Relaxed structures from a DFT study of these cases:
- an O vacancy with added N near the interface of amorphous SiO2 on amorphous InGaZnO4
- an O vacancy near the interface of amorphous SiO2 on amorphous InGaZnO4

They can include metastable forms and reference structures, such as a clean host or a free molecule. Learned potentials proposed many of the starting structures, and made any amorphous part.

A periodic cell (Ga20In20NO149Si35Zn20, charge +2, net moment 1 μB), relaxed in r2SCAN:
245
Lattice="11 0 0 0 11 0 0 0 26.3236" pbc="T T T"
Zn 0.847 5.946 0.034
Si 9.425 9.9 0.037
O 7.037 4.536 0.063
O 10.065 0.344 0.178
O 7.755 9.972 0.182
Zn 9.094 1.889 0.271
O 1.615 7.777 0.461
O 6.98 1.916 0.561
O 2.247 2.571 0.62
O 4.79 3.731 0.598
Ga 6.419 0.152 0.715
O 2.832 10.648 0.854
In 5.497 5.809 0.981
O 6.879 7.358 1.009
O 9.61 5.813 1.092
O 10.014 8.884 1.175
O 1.238 5.021 1.681
Zn 2.964 4.061 1.932
In 8.703 7.431 2.045
Ga 0.822 8.639 2.024
In 1.872 1.142 2.075
N 9.747 2.811 2.121
Ga 10.531 4.594 2.206
Zn 4.048 9.718 2.228
O 5.776 10.667 2.352
O 10.705 2.012 2.62
O 4.394 5.432 2.712
Zn 7.844 2.276 2.841
O 2.589 8.574 2.947
O 0.712 10.436 2.922
O 6.026 2.821 3.158
O 10.859 7.524 3.207
O 2.602 2.734 3.339
O 3.357 0.15 3.445
O 8.384 0.564 3.453
O 8.042 8.414 3.737
Zn 7.143 10.089 3.749
Zn 3.722 7.092 3.78
Ga 5.613 4.487 3.897
O 7.144 5.489 3.927
In 5.074 1.179 3.99
O 10.244 4.843 4.004
Ga 2.075 10.058 4.194
In 10.269 0.669 4.353
Zn 0.679 6.038 4.368
O 5.182 8.159 4.438
O 2.445 6.21 4.893
In 9.781 8.21 4.908
Zn 6.814 7.173 5.017
Ga 2.374 2.378 5.12
O 1.314 0.837 5.216
O 6.224 10.981 5.268
In 8.609 4.601 5.352
O 4.678 4.636 5.489
O 9.52 2.189 5.632
O 4.059 1.808 5.727
O 10.354 10.008 5.662
O 6.995 3.244 5.75
O 2.397 9.339 5.821
O 8.639 6.734 5.875
Zn 5.029 9.164 6.048
O 0.187 7.139 6.144
Ga 3.044 5.118 6.301
In 7.642 1.314 6.383
O 1.866 3.63 6.367
Ga 1.773 7.85 6.734
Ga 5.538 3.692 6.885
O 6.251 7.827 7.031
In 1.431 10.823 7.154
Ga 4.356 0.849 7.316
Zn 10.353 2.645 7.326
O 9.377 4.747 7.415
O 2.852 6.568 7.467
Ga 9.885 6.617 7.47
O 7.91 10.595 7.543
Zn 9.789 10.024 7.567
O 4.51 10.079 7.634
O 5.854 1.841 7.73
O 3.923 4.027 7.947
O 6.474 4.963 7.913
Ga 7.411 8.874 7.964
O 10.744 0.626 8.092
O 2.69 1.215 8.069
O 9.176 8.239 8.179
O 8.499 2.329 8.285
O 1.357 8.983 8.255
Ga 2.342 3.028 8.355
Zn 5.713 6.655 8.564
Ga 7.913 4.064 8.659
O 0.537 3.289 8.773
O 0.259 6.296 8.82
Ga 6.466 1.419 9.484
In 2.258 6.839 9.488
Zn 9.535 1.181 9.569
Ga 10.744 4.734 9.6
O 4.274 7.581 9.581
O 6.802 8.982 9.705
Zn 4.786 4.074 9.845
In 4.686 9.56 9.79
O 6.58 3.224 9.999
O 4.952 0.578 10.088
O 8.926 4.798 10.056
Zn 0.951 9.52 10.125
O 3.086 2.938 10.191
O 7.805 0.669 10.537
O 6.291 6.107 10.555
O 3.478 5.479 10.657
O 10.334 10.454 10.739
O 2.754 10.07 10.864
In 8.374 9.495 10.951
In 3.143 1.085 11.095
O 1.388 7.887 11.142
O 0.529 4.911 11.295
Ga 7.936 5.804 11.312
O 9.768 2.288 11.386
Ga 4.763 6.665 11.423
Zn 2.333 4.134 11.519
O 8.984 7.287 11.69
In 7.728 2.574 11.836
Ga 10.707 0.801 12.081
O 1.318 1.636 12.079
O 4.766 8.447 12.092
O 5.74 2.405 12.412
In 0.188 6.798 12.429
Zn 10.582 3.74 12.536
O 7.646 4.546 12.636
In 2.734 8.877 12.801
O 7.616 9.46 12.874
O 4.602 5.655 13.133
O 3.606 1.054 13.178
O 2.221 6.81 13.445
O 2.465 4.127 13.469
O 9.919 10.888 13.48
Si 5.126 1.461 13.615
O 10.243 5.386 13.641
Zn 8.537 7.853 13.598
Ga 5.78 9.134 13.553
O 5.954 0.064 13.711
O 10.443 8.269 13.784
O 1.364 10.088 13.772
Si 3.147 5.562 13.939
Zn 7.91 0.106 13.983
O 8.25 2.024 14.019
In 5.995 4.154 13.955
In 1.978 2.087 14.116
O 10.853 2.588 14.069
Si 10.869 9.76 14.242
O 6.681 7.689 14.41
O 4.112 9.154 14.544
O 5.118 2.482 14.844
Si 9.499 2.495 14.975
Si 9.799 5.392 15.202
O 8.687 6.579 15.421
O 3.463 5.546 15.521
O 9.144 3.962 15.562
O 6.388 5.242 15.585
Si 7.036 6.673 15.651
O 10.421 9.939 15.799
O 2.059 2.017 16.098
O 0.098 5.66 16.11
Si 4.093 9.666 16.099
O 9.816 1.496 16.199
O 5.415 10.582 16.274
O 7.937 10.785 16.359
O 2.777 10.505 16.473
Si 9.549 10.978 16.677
Si 3.636 5.065 17.066
O 6.692 7.375 17.058
O 4.273 8.45 17.127
Si 6.563 0.162 17.221
Si 2.489 0.945 17.199
O 4.446 3.695 17.169
O 6.351 1.748 17.445
Si 0.635 5.522 17.622
O 2.127 4.901 17.657
Si 5.303 7.476 17.897
O 3.82 1.347 18.049
Si 4.994 2.46 18.022
O 4.482 6.097 17.99
O 0.677 7.025 18.236
O 9.873 10.784 18.231
O 1.313 0.754 18.291
O 10.599 4.612 18.479
O 6.616 10.448 18.664
Si 10.932 0.677 19.095
O 10.212 2.108 19.271
O 5.793 8.048 19.343
O 5.367 2.967 19.528
O 2.7 8.256 19.51
Si 10.362 3.631 19.738
Si 1.313 7.429 19.653
Si 5.997 9.584 19.873
O 4.496 10.03 20.316
O 0.192 0.009 20.535
O 1.667 6.078 20.457
O 0.299 8.366 20.5
O 3.1 3.782 20.569
O 9.052 4.066 20.617
O 0.603 3.713 20.753
Si 4.694 3.739 20.762
Si 3.426 8.926 20.802
O 5.143 5.298 20.868
Si 1.85 4.63 21.11
O 6.898 9.774 21.192
Si 0.682 9.707 21.343
O 2.277 9.687 21.649
O 4.103 7.723 21.679
Si 5.046 6.452 21.99
O 5.012 2.985 22.166
Si 8.815 3.905 22.202
O 6.564 6.917 22.212
O 7.594 2.921 22.529
O 1.993 4.906 22.71
O 8.982 7.95 22.71
Si 6.89 10.292 22.74
O 10.959 9.69 22.776
O 6.159 0.732 22.913
O 10.162 3.375 22.923
O 8.531 5.335 22.955
Si 6.185 2.331 23.055
Si 7.889 6.835 23.082
O 8.465 10.527 23.122
O 4.463 5.747 23.368
Si 9.525 9.335 23.374
O 6.259 9.184 23.708
Si 3.028 5.211 23.898
Si 10.66 3.548 24.439
O 5.967 2.75 24.622
O 0.883 2.543 24.7
O 7.61 6.876 24.701
O 3.116 3.852 24.782
O 3.105 1.065 24.944
O 10.868 5.123 24.9
O 2.457 6.447 24.857
O 9.695 9.112 24.97
O 3.01 9.243 24.995
Si 2.38 2.495 25.334
O 9.322 3.248 25.354
In 8.754 5.338 25.556
In 6.347 8.456 25.585
Si 2.891 7.79 25.736
Si 3.487 10.661 25.692
O 5.114 10.487 25.919
Si 6.116 3.2 26.165
O 4.4 7.456 26.314

A periodic cell (Ga20In20NO149Si35Zn20, charge -1), relaxed in r2SCAN:
245
Lattice="11 0 0 0 11 0 0 0 26.3236" pbc="T T T"
O 10.14 0.321 0.048
O 6.794 4.535 0.027
Si 9.41 9.928 0.005
O 4.773 10.247 0.062
In 8.823 4.584 0.202
O 7.72 9.974 0.159
O 6.551 1.877 0.433
O 4.548 3.791 0.537
O 1.538 7.522 0.498
Zn 0.449 5.872 0.638
Ga 6.325 0.127 0.701
Zn 9.5 1.845 0.698
O 2.089 2.483 0.707
O 2.156 10.412 0.821
In 5.343 5.833 0.883
O 9.57 6.184 1.174
O 6.406 7.632 1.236
O 10.001 9.021 1.23
In 8.42 7.705 1.793
N 9.225 3.261 1.9
Zn 3.018 3.884 1.942
Ga 0.987 8.752 1.898
In 2.007 1 2.209
O 1.169 4.778 2.207
O 6.143 10.762 2.479
O 4.366 5.416 2.697
Zn 4.744 9.327 2.656
Ga 10.791 3.627 2.842
O 2.849 8.463 2.795
Zn 7.954 2.474 3.076
O 0.826 10.277 3.123
O 6.095 2.852 3.197
O 0.199 7.539 3.152
O 3.611 10.921 3.334
O 0.571 2.046 3.366
O 3.229 2.541 3.412
O 8.188 8.564 3.669
Ga 5.621 4.521 3.793
Zn 3.746 7.001 3.764
O 7.081 5.641 3.88
Zn 0.912 5.911 3.9
Zn 7.511 10.335 3.852
In 5.119 1.21 4.006
O 8.606 0.931 4.13
Ga 2.342 9.815 4.117
O 5.205 8.237 4.306
O 10.455 4.536 4.495
In 10.685 0.638 4.639
In 10.013 8.155 4.723
Zn 6.895 7.404 4.888
O 2.499 6.16 4.969
Ga 2.592 2.209 5.132
In 8.487 4.917 5.308
O 6.281 10.927 5.287
O 1.777 0.566 5.394
O 4.823 4.595 5.458
O 7.308 3.23 5.686
O 2.663 9.018 5.704
O 10.458 9.873 5.704
O 8.652 6.938 5.822
O 4.277 1.861 5.892
Zn 5.12 9.346 5.969
O 0.231 7.035 6.107
In 7.94 1.281 6.294
O 10.123 1.884 6.292
O 1.918 3.558 6.261
Zn 10.919 3.669 6.335
Ga 3.215 4.981 6.301
Ga 1.942 7.522 6.509
Ga 5.714 3.57 6.768
O 6.275 7.969 6.957
In 2.048 10.502 7.237
O 9.481 4.791 7.287
O 3.035 6.382 7.472
Ga 10.014 6.652 7.475
O 4.299 10.167 7.55
O 8.169 10.597 7.543
Ga 4.541 0.996 7.639
O 6.162 1.857 7.617
Zn 10.046 9.874 7.593
O 6.596 4.971 7.747
O 4.038 3.905 7.896
Ga 7.549 8.893 7.893
O 2.785 1.268 8.226
O 1.626 8.644 8.181
Zn 10.379 1.675 8.316
O 9.243 8.166 8.256
O 0.347 0.015 8.421
Ga 2.424 3.044 8.434
Zn 5.714 6.661 8.404
O 8.529 2.256 8.466
Ga 8.004 4.058 8.589
O 0.586 3.276 8.724
O 0.363 6.199 8.782
Ga 6.883 1.464 9.382
In 2.3 6.978 9.404
O 4.371 7.652 9.503
Ga 10.794 4.7 9.64
O 6.86 9.074 9.61
O 5.076 0.719 9.691
In 4.78 9.632 9.725
Zn 4.878 4.127 9.823
O 6.654 3.299 9.928
O 8.962 4.925 9.936
Zn 0.949 9.658 9.94
O 3.155 3.061 10.237
O 6.282 6.113 10.461
O 3.49 5.579 10.584
O 2.858 10.134 10.73
O 10.335 10.337 10.814
O 7.704 0.698 10.86
In 3.174 1.143 10.94
In 8.391 9.62 10.887
O 1.393 8.025 11.089
Ga 7.936 5.857 11.223
O 0.549 4.985 11.313
Ga 4.775 6.747 11.333
O 9.78 2.54 11.402
Zn 2.379 4.279 11.523
O 8.974 7.314 11.658
Ga 10.583 0.912 11.774
In 7.742 2.688 11.781
O 1.284 1.607 11.933
O 4.752 8.508 12.057
In 0.144 6.918 12.334
O 5.717 2.519 12.35
Zn 10.586 3.848 12.6
O 7.619 4.659 12.593
In 2.687 8.959 12.713
O 7.566 9.47 12.803
O 3.606 1.118 13.037
O 4.562 5.727 13.089
O 9.924 0.071 13.356
O 2.18 6.878 13.386
Si 5.107 1.544 13.529
O 2.444 4.175 13.456
Zn 8.508 7.907 13.55
Ga 5.746 9.21 13.53
O 5.927 0.138 13.647
Zn 7.905 0.227 13.608
O 10.232 5.512 13.632
O 10.406 8.408 13.675
O 1.361 10.191 13.761
In 5.957 4.224 13.888
Si 3.102 5.632 13.895
In 1.891 2.017 13.965
O 8.205 2.104 13.971
O 10.848 2.691 14.134
Si 10.818 9.91 14.117
O 6.64 7.785 14.418
O 4.058 9.238 14.509
O 5.093 2.537 14.778
Si 9.444 2.55 14.945
Si 9.74 5.452 15.171
O 8.642 6.653 15.403
O 9.052 4.029 15.498
O 6.338 5.314 15.528
O 3.387 5.66 15.489
Si 6.987 6.742 15.628
O 10.311 10.046 15.668
O 2.088 2.013 15.948
O 0.015 5.654 16.125
Si 4.028 9.705 16.079
O 9.676 1.556 16.195
O 5.343 10.621 16.277
O 2.712 10.52 16.521
O 7.857 10.763 16.511
Si 9.46 0.016 16.639
O 4.376 3.751 17.047
Si 3.561 5.121 17.012
Si 2.442 1.017 17.135
O 6.633 7.399 17.06
O 4.204 8.464 17.085
Si 6.469 0.197 17.262
O 6.287 1.799 17.407
O 2.065 4.928 17.63
Si 0.546 5.484 17.63
Si 4.936 2.546 17.939
Si 5.233 7.505 17.88
O 3.757 1.437 18.005
O 4.417 6.12 17.968
O 1.237 0.968 18.215
O 9.918 10.758 18.156
O 0.535 6.98 18.258
O 10.551 4.532 18.488
O 6.383 10.549 18.744
Si 10.887 0.717 19.039
O 10.021 2.063 19.282
O 5.689 8.086 19.33
O 5.322 3.128 19.407
O 2.546 8.106 19.6
Si 1.106 7.368 19.705
Si 10.296 3.57 19.771
Si 5.807 9.608 19.922
O 0.233 0.024 20.447
O 4.279 9.953 20.363
O 3.098 4.017 20.457
O 0.097 8.383 20.455
O 1.292 6.013 20.556
O 0.634 3.485 20.661
Si 4.685 3.873 20.676
O 9.094 4.116 20.722
O 5.233 5.387 20.88
Si 3.259 8.815 20.882
Si 1.731 4.561 21.093
Si 0.519 9.7 21.314
O 6.685 9.781 21.258
O 2.087 9.556 21.717
O 3.963 7.643 21.757
O 4.969 3.02 22.014
Si 4.952 6.408 22.108
Si 8.777 3.977 22.316
O 7.561 2.939 22.52
O 6.372 6.979 22.536
O 1.836 4.694 22.691
O 10.687 9.764 22.67
O 8.803 7.901 22.838
Si 6.657 10.341 22.804
O 6.046 0.835 22.864
Si 6.104 2.429 22.998
O 10.148 3.512 23.039
O 8.358 5.353 23.036
O 8.223 10.453 23.245
O 4.278 5.543 23.33
Si 7.738 6.8 23.378
Si 9.347 9.307 23.412
O 5.83 9.423 23.812
Si 2.837 5.043 23.894
O 5.741 2.916 24.504
Si 10.524 3.347 24.606
O 0.751 2.285 24.724
O 2.237 6.339 24.694
O 2.919 3.688 24.786
O 7.42 6.973 24.947
O 2.812 9.089 25.041
O 9.704 9.109 24.972
O 3.023 0.914 25.139
O 9.145 2.839 25.323
Si 2.217 2.34 25.412
O 10.833 4.715 25.461
Si 2.697 7.571 25.65
In 6.076 8.452 25.564
Si 3.178 10.455 25.886
Si 5.858 3.187 26.095
O 4.24 7.229 26.088

A periodic cell (Ga20In20NO149Si35Zn20, net moment 1 μB), relaxed in r2SCAN:
245
Lattice="11 0 0 0 11 0 0 0 26.3236" pbc="T T T"
O 6.897 4.537 0.026
Si 9.306 10.063 0.07
O 4.742 10.292 0.066
O 7.616 9.968 0.164
O 9.768 0.545 0.32
O 6.706 1.882 0.373
O 1.545 7.482 0.516
Zn 8.876 2.15 0.565
O 4.644 3.765 0.557
Zn 0.452 5.785 0.595
Ga 6.274 0.157 0.726
O 2.158 2.518 0.726
O 2.089 10.432 0.813
In 5.418 5.803 0.933
O 9.534 5.974 1.028
O 6.667 7.465 1.141
O 9.994 9.049 1.165
In 8.654 7.568 1.912
Ga 0.929 8.744 1.894
Zn 3.022 3.891 1.974
In 1.902 1.019 2.199
N 9.097 3.128 2.191
O 1.119 4.779 2.208
O 6.062 10.787 2.491
O 4.324 5.416 2.684
Zn 4.625 9.386 2.708
O 2.711 8.467 2.836
Ga 10.747 3.67 2.879
O 10.953 7.499 3.077
O 0.734 10.265 3.138
O 5.988 2.848 3.18
O 0.456 2.038 3.331
O 3.512 10.939 3.32
O 3.137 2.548 3.441
Zn 7.853 2.51 3.493
Zn 3.679 7.003 3.743
O 8.167 8.556 3.677
Ga 5.57 4.523 3.798
O 7.041 5.634 3.907
Zn 0.826 5.96 3.922
Zn 7.404 10.294 3.875
In 5.035 1.207 4.015
Ga 2.246 9.859 4.155
O 8.548 0.833 4.254
O 5.15 8.223 4.255
O 10.415 4.575 4.524
In 10.643 0.636 4.663
In 9.966 8.204 4.793
O 2.442 6.163 4.948
Zn 6.844 7.409 4.88
Ga 2.568 2.229 5.176
O 6.156 10.886 5.284
O 1.759 0.578 5.393
In 8.433 4.947 5.373
O 4.785 4.606 5.46
O 7.301 3.169 5.579
O 2.667 9.029 5.708
O 10.581 9.864 5.77
O 4.268 1.905 5.918
O 8.609 6.967 5.854
Zn 5.032 9.316 5.973
O 0.209 7.032 6.101
O 10.122 1.89 6.311
O 1.888 3.58 6.28
Zn 10.895 3.68 6.348
Ga 3.176 5.002 6.295
In 7.937 1.257 6.37
Ga 1.913 7.547 6.521
Ga 5.652 3.526 6.742
O 6.224 7.947 6.939
O 9.462 4.788 7.293
In 2.007 10.507 7.253
O 3.034 6.409 7.453
Ga 10.014 6.641 7.5
O 8.174 10.517 7.479
O 6.149 1.843 7.613
Zn 10.046 9.844 7.647
O 4.255 10.155 7.576
Ga 4.521 0.976 7.662
O 6.607 4.926 7.665
O 4.021 3.922 7.906
Ga 7.523 8.84 7.885
O 2.759 1.281 8.204
O 1.585 8.637 8.178
Zn 10.376 1.679 8.343
O 9.224 8.136 8.282
Zn 5.67 6.616 8.366
O 0.329 0.014 8.46
O 8.504 2.233 8.453
Ga 2.411 3.053 8.45
Ga 7.975 4.041 8.602
O 0.572 3.27 8.74
O 0.371 6.173 8.773
Ga 6.838 1.472 9.41
In 2.292 6.977 9.405
O 4.362 7.637 9.492
O 6.848 9.086 9.599
O 5.048 0.721 9.684
Ga 10.784 4.692 9.656
In 4.768 9.619 9.739
Zn 4.856 4.122 9.844
O 6.638 3.304 9.925
O 8.95 4.917 9.928
Zn 0.937 9.66 9.976
O 3.143 3.052 10.246
O 6.273 6.094 10.427
O 3.477 5.573 10.582
O 2.85 10.129 10.732
O 10.317 10.335 10.839
O 7.684 0.699 10.855
In 8.371 9.623 10.896
In 3.152 1.137 10.961
O 1.389 8.017 11.087
Ga 7.924 5.853 11.216
O 0.54 4.984 11.32
Ga 4.776 6.74 11.319
O 9.772 2.533 11.403
Zn 2.369 4.277 11.53
O 8.961 7.31 11.653
Ga 10.575 0.907 11.801
In 7.741 2.672 11.807
O 1.275 1.609 11.946
O 4.761 8.509 12.037
O 5.711 2.515 12.345
In 0.141 6.916 12.342
Zn 10.575 3.845 12.604
O 7.61 4.654 12.585
In 2.696 8.945 12.721
O 7.575 9.478 12.819
O 3.603 1.115 13.045
O 4.568 5.728 13.075
O 9.924 0.07 13.385
O 2.187 6.876 13.386
Si 5.106 1.542 13.529
O 2.451 4.177 13.46
Zn 8.51 7.901 13.546
Ga 5.756 9.204 13.522
O 5.929 0.138 13.649
O 10.231 5.509 13.633
Zn 7.908 0.218 13.683
O 10.405 8.405 13.677
O 1.367 10.181 13.746
In 5.956 4.227 13.892
Si 3.114 5.633 13.893
In 1.896 2.03 13.975
O 8.212 2.11 13.994
O 10.854 2.693 14.134
Si 10.83 9.903 14.123
O 6.64 7.761 14.395
O 4.074 9.22 14.502
O 5.093 2.538 14.776
Si 9.459 2.555 14.962
Si 9.755 5.46 15.177
O 8.652 6.657 15.402
O 9.081 4.035 15.521
O 6.355 5.305 15.534
O 3.419 5.659 15.482
Si 6.998 6.737 15.618
O 10.355 10.039 15.684
O 2.099 2.022 15.956
O 0.037 5.689 16.118
Si 4.047 9.695 16.07
O 9.707 1.555 16.204
O 5.372 10.598 16.268
O 2.734 10.521 16.492
O 7.887 10.763 16.471
Si 9.492 0.012 16.639
Si 3.59 5.125 17.008
O 6.649 7.413 17.042
Si 2.464 1.009 17.124
O 4.393 3.747 17.054
O 4.212 8.462 17.089
Si 6.502 0.189 17.237
O 6.311 1.79 17.381
O 2.091 4.955 17.624
Si 0.574 5.511 17.619
Si 4.96 2.53 17.922
Si 5.255 7.508 17.87
O 3.785 1.42 17.99
O 4.451 6.117 17.966
O 1.265 0.94 18.208
O 9.926 10.758 18.165
O 0.549 6.995 18.275
O 10.587 4.54 18.467
O 6.445 10.545 18.725
Si 10.916 0.708 19.033
O 10.066 2.066 19.274
O 5.724 8.086 19.32
O 5.353 3.09 19.401
O 2.583 8.11 19.592
Si 10.339 3.576 19.741
Si 1.139 7.38 19.713
Si 5.848 9.614 19.895
O 4.319 9.968 20.323
O 0.268 0.031 20.449
O 3.12 4.004 20.428
O 0.148 8.394 20.491
O 1.338 6.028 20.566
O 0.654 3.513 20.667
Si 4.704 3.846 20.653
O 9.113 4.119 20.676
O 5.26 5.361 20.851
Si 3.314 8.826 20.856
Si 1.772 4.572 21.084
Si 0.592 9.722 21.322
O 6.7 9.784 21.252
O 4.036 7.657 21.736
O 2.162 9.576 21.708
O 4.971 3.005 22.008
Si 5.003 6.403 22.059
Si 8.826 3.957 22.26
O 6.466 6.958 22.417
O 7.553 3.006 22.509
O 1.918 4.708 22.684
O 10.806 9.816 22.71
O 8.886 8.02 22.813
Si 6.73 10.359 22.785
O 6.061 0.83 22.898
Si 6.113 2.432 22.989
O 10.174 3.433 22.982
O 8.524 5.394 23.009
O 8.313 10.586 23.105
Si 7.842 6.867 23.21
O 4.368 5.558 23.319
Si 9.415 9.45 23.396
O 6.062 9.353 23.837
Si 2.921 5.051 23.889
O 5.788 2.931 24.5
Si 10.565 3.435 24.559
O 2.363 6.334 24.726
O 0.735 2.352 24.817
O 2.971 3.686 24.779
O 7.576 6.91 24.822
O 9.67 9.352 24.98
O 2.983 0.916 25.132
O 2.828 9.077 25.079
O 10.893 4.922 25.178
O 9.114 3.159 25.275
Si 2.243 2.367 25.43
In 8.705 5.261 25.625
In 6.185 8.448 25.639
Si 2.751 7.565 25.71
Si 3.144 10.467 25.9
Si 5.95 3.215 26.085
O 4.306 7.275 26.194

A periodic cell (Ga20In20NO149Si35Zn20, charge +1), relaxed in r2SCAN:
245
Lattice="11 0 0 0 11 0 0 0 26.3236" pbc="T T T"
O 6.978 4.523 -0.002
Si 9.349 9.911 0.035
O 4.801 10.304 0.028
O 7.655 9.952 0.144
O 9.873 0.404 0.158
O 6.801 1.84 0.29
Zn 0.503 5.848 0.491
O 1.601 7.516 0.506
O 4.739 3.719 0.581
Ga 6.304 0.121 0.735
O 2.245 2.542 0.695
O 2.171 10.466 0.791
In 5.481 5.789 0.94
O 9.597 5.935 0.963
O 6.776 7.407 1.098
O 10.027 8.976 1.181
Zn 3.047 3.916 1.941
Ga 0.967 8.715 1.923
In 8.729 7.455 1.98
O 1.159 4.819 2.105
In 1.928 1.032 2.161
O 6.092 10.791 2.493
O 4.31 5.412 2.647
Ga 10.887 3.661 2.748
Zn 4.623 9.43 2.729
O 2.743 8.495 2.84
O 0.157 1.898 2.885
O 10.97 7.454 3.089
O 0.766 10.257 3.116
O 6.163 2.881 3.199
O 3.559 0.008 3.344
O 3.006 2.601 3.441
Zn 3.717 7.025 3.744
O 8.2 8.558 3.665
Zn 8.065 2.725 3.791
N 9.397 4.302 3.771
Ga 5.521 4.513 3.797
Zn 7.486 10.322 3.837
Zn 0.858 5.944 3.947
In 5.158 1.227 4.026
O 6.873 5.723 4.004
O 8.573 0.891 4.194
Ga 2.274 9.91 4.151
O 5.136 8.292 4.275
In 10.643 0.67 4.61
O 10.791 4.288 4.611
In 9.989 8.205 4.806
O 2.483 6.169 4.936
Zn 6.838 7.507 4.894
Ga 2.628 2.246 5.219
O 1.719 0.638 5.336
O 6.248 10.882 5.288
O 4.721 4.494 5.448
In 8.159 5.017 5.563
O 7.219 3.105 5.701
O 2.638 9.062 5.702
O 10.602 9.885 5.745
O 4.308 1.849 5.912
O 8.613 7.018 5.879
Zn 5.065 9.349 6.012
O 0.23 6.989 6.07
O 10.086 1.814 6.332
Ga 3.171 5.007 6.307
In 7.917 1.193 6.411
O 1.912 3.565 6.353
Zn 10.866 3.588 6.537
Ga 1.924 7.556 6.519
Ga 5.595 3.452 6.777
O 6.228 7.944 6.963
In 1.964 10.501 7.23
O 9.434 4.787 7.276
O 3.063 6.422 7.448
Ga 10.038 6.623 7.493
O 8.2 10.463 7.494
O 6.624 4.925 7.6
Zn 10.063 9.796 7.63
O 4.234 10.12 7.602
Ga 4.495 0.927 7.734
O 6.119 1.77 7.675
O 4.037 3.902 7.935
Ga 7.542 8.799 7.931
O 2.723 1.273 8.143
O 1.553 8.613 8.15
O 9.252 8.101 8.307
Zn 10.312 1.602 8.415
Ga 2.381 3.041 8.428
Zn 5.645 6.611 8.376
O 8.476 2.22 8.484
O 0.32 10.98 8.48
Ga 7.931 4.02 8.635
O 0.514 3.242 8.709
O 0.393 6.109 8.741
In 2.274 6.968 9.405
Ga 6.785 1.467 9.46
O 4.335 7.627 9.508
O 6.846 9.087 9.628
O 4.984 0.705 9.74
Ga 10.759 4.669 9.668
In 4.756 9.597 9.806
O 6.596 3.311 9.93
Zn 4.803 4.098 9.881
O 8.928 4.922 9.92
Zn 0.91 9.66 10.005
O 3.074 3.028 10.232
O 6.261 6.098 10.412
O 3.462 5.55 10.587
O 2.813 10.12 10.759
O 7.643 0.701 10.883
In 8.354 9.638 10.944
O 10.294 10.362 10.859
In 3.109 1.129 11.007
O 1.357 8.002 11.073
Ga 7.906 5.857 11.22
O 0.513 4.978 11.323
Ga 4.762 6.727 11.323
O 9.747 2.533 11.415
Zn 2.336 4.264 11.537
O 8.939 7.313 11.666
In 7.721 2.658 11.849
Ga 10.556 0.916 11.85
O 1.25 1.63 11.982
O 4.758 8.513 12.028
O 5.681 2.522 12.348
In 0.119 6.918 12.35
Zn 10.546 3.849 12.619
O 7.589 4.654 12.585
In 2.682 8.939 12.731
O 7.571 9.488 12.867
O 3.578 1.121 13.075
O 4.558 5.734 13.072
O 9.902 0.071 13.421
O 2.175 6.878 13.38
Si 5.087 1.547 13.54
O 2.441 4.181 13.465
Ga 5.747 9.203 13.53
O 10.215 5.514 13.643
Zn 8.497 7.893 13.567
O 5.91 0.145 13.654
O 10.393 8.405 13.69
O 1.353 10.18 13.738
Zn 7.888 0.211 13.793
In 5.941 4.235 13.906
Si 3.104 5.638 13.893
In 1.882 2.053 14.012
O 8.197 2.119 14.027
O 10.836 2.702 14.146
Si 10.823 9.9 14.14
O 6.612 7.74 14.391
O 4.065 9.21 14.498
O 5.08 2.546 14.785
Si 9.45 2.568 14.989
Si 9.748 5.475 15.192
O 8.638 6.667 15.407
O 3.42 5.664 15.479
O 9.083 4.049 15.55
O 6.351 5.298 15.553
Si 6.983 6.737 15.625
O 10.378 10.041 15.708
O 2.056 2.028 15.995
O 0.035 5.724 16.122
Si 4.041 9.688 16.066
O 9.711 1.563 16.224
O 5.379 10.574 16.261
O 7.894 10.768 16.424
O 2.733 10.527 16.473
Si 9.499 0.017 16.645
Si 3.591 5.127 17.006
O 6.637 7.425 17.043
Si 2.455 0.997 17.138
O 4.387 3.747 17.052
O 4.195 8.46 17.09
Si 6.511 0.181 17.215
O 6.311 1.781 17.351
O 2.091 4.957 17.618
Si 0.582 5.532 17.618
Si 4.963 2.521 17.901
Si 5.245 7.514 17.872
O 3.789 1.411 17.983
O 4.448 6.119 17.968
O 1.277 0.883 18.243
O 9.899 10.765 18.18
O 0.576 7.011 18.288
O 10.587 4.563 18.462
O 6.485 10.542 18.707
Si 10.91 0.694 19.049
O 10.096 2.076 19.272
O 5.719 8.099 19.321
O 5.373 3.072 19.379
O 2.607 8.181 19.574
Si 10.348 3.591 19.726
Si 1.194 7.396 19.713
Si 5.883 9.626 19.888
O 4.369 10.012 20.34
O 3.121 3.903 20.445
O 0.219 0.017 20.477
O 1.468 6.042 20.545
O 0.192 8.37 20.53
Si 4.714 3.825 20.625
O 0.642 3.563 20.679
O 9.105 4.113 20.659
O 5.202 5.365 20.788
Si 3.338 8.88 20.847
Si 1.809 4.569 21.08
O 6.759 9.794 21.237
Si 0.607 9.719 21.34
O 4.043 7.691 21.716
O 2.187 9.63 21.704
O 5.046 3.014 21.988
Si 5.004 6.424 21.989
Si 8.852 3.936 22.24
O 6.494 6.948 22.285
O 7.631 2.932 22.532
O 1.957 4.718 22.686
O 8.903 7.978 22.722
O 10.832 9.784 22.744
Si 6.757 10.329 22.782
O 6.098 0.806 22.916
Si 6.16 2.408 22.967
O 10.209 3.441 22.967
O 8.511 5.359 23.002
Si 7.834 6.85 23.122
O 8.336 10.534 23.177
O 4.418 5.593 23.283
Si 9.434 9.368 23.384
O 6.065 9.31 23.805
Si 2.983 5.083 23.867
O 5.852 2.926 24.481
Si 10.686 3.536 24.509
O 2.432 6.356 24.727
O 7.543 6.909 24.732
O 0.832 2.439 24.783
O 3.079 3.727 24.771
O 9.653 9.135 24.969
O 3.053 0.944 25.094
O 10.954 5.048 25.056
O 2.894 9.095 25.062
O 9.284 3.263 25.341
Si 2.34 2.405 25.402
In 8.734 5.344 25.544
In 6.218 8.425 25.618
Si 2.816 7.591 25.706
Si 3.204 10.495 25.869
Zn 8.697 1.715 26.104
Si 6.017 3.22 26.057
O 4.363 7.285 26.214
